Calculated properties

| Compound | Symmetry | measured | Functional | Remark | Result |
|---|---|---|---|---|---|
| Rb2VSe3 | C2/m, No. 12 | - | r2SCAN+rVV10 | - | hole effective mass along the b axis 2.0 m0; c-axis hole mass mh,c 25 m0 |
| epsilon-cobalt | P4132, No. 213 | Co (P63/mmc): transverse speed of sound 3000 m/s, or 3 km/s, Debye temperature 460 K (calorimetric); Co (hcp, P63/mmc): longitudinal speed of sound 5798 m/s (polycrystal) | r2SCAN | metallic, and in good metals electrons carry most of the heat | PBEsol Wiedemann-Franz electronic thermal conductivity κel at 300 K 160 W/m-K; ratio of bulk to shear moduli (K/G) 2.96; longitudinal wave velocity 5.96 km/s; transverse wave speed cT 2.87 km/s; vm 3.23 km/s; Debye temp. 434 K; lower limit of lattice thermal conductivity 1.3 W/m-K |